the 8-cation-layer unsupported (100) slab of anatase TiO2 (space group I41/amd) (bare) was studied in r2SCAN on r2SCAN+rVV10 geometries (remark: not checked against measurements; these methods wrongly put other TiO2 phases below rutile), where its energy difference ΔE relative to the bulk tetragonal rutile (P42/mnm) phase equals 177.3 meV per cation and its relative energy of the corresponding bulk phase (bulk rutile, P42/mnm, taken as zero) equals -42.5 meV per cation.